[PBE] Al1 As4 Ga3 (space group #25), (100) plane strained biaxially by +2% (remark: doubtful: the gap is so narrow that the bands may be inverted): direction-averaged hole mass mh (harmonic mean) = 0.047 m₀
[PBE+D3(BJ)] CdI2-type hafnium disulfide, +1.12% [1-100]/[0001] shear strain: direction-averaged hole mass mh (harmonic mean) = 0.654 m₀, ΔE vs. the undeformed cell = 0.104 meV atom⁻¹, τ_shear = 0.143 GPa
[PBE] C2 Cd1 Hg1 O6 (space group #148): direction-averaged hole mass mh (harmonic mean) = 1.732 m₀
[LDA] Al2 In1 N6 Sc3 (space group #12): direction-averaged hole mass mh (harmonic mean) = 0.288 m₀